Calculated properties

- Al2GaN4Sc (Pm, no. 6), -1.6% biaxial strain in the (001) plane: LDA (remark: doubtful) hole mass (harmonic mean over directions) 1.361 m_e
- InGa3Al2N6 (Cm): rSCAN hole mass (harmonic mean over directions) 0.667 m_e
- AlN3ScY (Cm, no. 8), +3% uniaxial strain along [010], other dimensions held: LDA hole mass (harmonic mean over directions) 0.419 m_e
- HIKLi (P4mm, no. 99), +3% biaxial strain in the (100) plane: PBE+D3(BJ) (remark: doubtful) hole mass (harmonic mean over directions) 0.632 m_e